Simulation summary

At the DFT-r2SCAN level, In8P3Sb5 [Cm] (Cm order with 42% unlike pairs) shows a configurational energy relative to the ordered Cm structure containing 54% unlike pairs of 4.884 meV/atom.